First-principles data

MoFeGaC in P-3m1 / HISS / net moment 0.7 μB per atom
TaCoAg2Al4 intermetallic in No. 123 / r2SCAN meta-GGA / net moment 0.3 μB per atom
lanthanum chromium hydride LaCrH6 in No. 166 / r2SCANh / net moment 0.0 μB per atom
HfCoPdIn intermetallic in No. 215 / DFT (PBEsol) (remark: doubtful) / net moment 0.2 μB per atom
sodium ruthenium bromide Na2RuBr6 in No. 148, at the lattice parameters of Ag2RuBr6 / r2SCAN+rVV10 / net moment 0.2 μB per atom
AmI2 in P21/c / PBEsol+U+SOC / net moment 2.2 μB per atom
rutile MoO2 in No. 136, +1.5% isotropic strain within the (110) plane / DFT-LDA (remark: doubtful: the run may have ended in a false, metastable or unconverged electronic or spin state) / net moment 0.0 μB per atom
Co2Ir3Al4 intermetallic in No. 47, collinear up-up-down state / AM05 / net moment 0.1 μB per atom
GaNiSi2O6 in No. 146, R3-ordered, unlike-pair fraction 46% / r2SCAN meta-GGA / net moment 0.1 μB per atom
Fe5Ga intermetallic in No. 164 / AM05 / net moment 1.9 μB per atom
YFeCd5 intermetallic in No. 123, +1.6% isotropic strain within the (110) plane / MGGAC (remark: not the ground state) / net moment 0.0 μB per atom
neptunium chromium germanide NpCr2Ge2 in No. 139 / r2SCAN+SOC / net moment 0.7 μB per atom